[GLLB-SC] Bi2S3, sheet, +2% biaxial strain in its plane: effective mass of electrons = 0.19 m_e
[PET-MAD-S 1.6+D3(BJ) (machine-learned potential)] In2Ga3P5 (C2): min. optical phonon freq. at Γ (imag. as negative) = 89.70 cm^-1
[LDA+SOC] hcp Hf (P63/mmc) (remark: doubtful): average vF = 3.270 10⁵ m/s
[GW (G0W0@PBEsol)] 4H-SiC, +4.5% (0001) biaxial strain, out-of-plane dimension fixed: theoretical electronic band gap = 2.7 eV [experiment: unstrained SiC (4H, P63mc): band gap 3.3 eV]
[LDA] WSeTe (P-6m2): theoretical minimum direct energy gap = 0.656 eV
[HSE03] HfSn3S7Se, atomically thin sheet: theoretical electronic band gap = 1.3 eV
[PBE] Li2CuGe (F-43m): D_calc = 4.631 g/cc, mean nearest-neighbour distance = 2.595 angstrom, lattice parameter a = 5.993 angstrom, mean Cu-site bond distance (CN = 8) = 2.595 angstrom
[PET-MAD-S 1.6 (machine-learned potential)] SnGe (P63/mmc): E − EZB = 310.4 meV/atom
[PBEsol] Mg2ZnO3 (I4/mmm), +0.75% biaxial strain parallel to (001): ε⊥ (normal to the (001) plane) = -0.576 %
[r2SCAN+rVV10] L12 TaCo3 (Pm-3m), -1.5% biaxial strain in the (110) plane: theoretical electronic band gap = 0.0 eV
[PBEsol] NaTaS3 (R3c): theoretical electronic band gap = 0.8 eV
[optB88-vdW] Mg5Cd2O7 (R-3m): theoretical minimum direct energy gap = 2.275 eV
[LDA] alpha-Cr2O3, shear strain of +1.2% between the [11-20] and [1-100] directions: mean nearest-neighbour distance = 1.905 angstrom, minimum first-shell distance around Cr = 1.904 angstrom, longest Cr–neighbour distance in the first coordination sphere = 1.977 angstrom
[PBE+D3(BJ)] Re2S3Se (P3m1): D_calc = 8.712 g/cc, mean nearest-neighbour distance = 2.415 angstrom, lattice parameter a = 3.145 angstrom, unit-cell parameter c = 12.19 angstrom, mean Re-site bond distance (CN = 6) = 2.436 angstrom
[PET-OMat-S (machine-learned potential)] LiLaSb2O7 (I-4m2): min. optical phonon freq. at Γ (imag. as negative) = 103.5 cm^-1
[r2SCAN+SOC] InGaAsSb (R3m): theoretical electronic band gap = 0.0 eV